DFT results

tetragonal TaWC2 (space group #123), (001) plane strained biaxially by +2.4%, remaining dimensions unchanged | SevenNet-l3i5 (machine-learned potential) (remark: without LO-TO splitting) | highest zone-center phonon frequency: 405 cm-1
monoclinic WMo3S2Se6 (space group #8), -4.5% (100) biaxial strain | GFN1-xTB (tight binding) (remark: doubtful: it relaxed to a cell whose proportions differ from the given one's by over 8%) | calculated smallest direct gap: 1.142 eV
SiGe5Sb8 (space group Pm) | r2SCAN | volume: 33.6 Å³/atom
orthorhombic ZrTiO4 (space group #65) | PBEsol (remark: doubtful) | mean electron effective mass: 0.91 m_e
monoclinic LaY2LuO6 (space group #6) | PBEsol | shortest distance from La to its first shell of neighbours: 2.295 Å | longest distance from La to its first shell of neighbours: 2.744 Å
B3 ZnO | LDA | calculated band gap: 0.64 eV; vs experiment: band gap = 3.27 eV (zinc blende)
Pb4SSe3 (space group Pmm2) | r2SCAN | calculated band gap: 0.61 eV
tetragonal KNa3In2Al2 (space group #115), uniaxial strain ∥ [110]: +1% | MACE-MPA-0 (machine-learned potential) | energy relative to the unstrained cell: 0.168 meV/atom | uniaxial stress, positive in tension: 0.209 GPa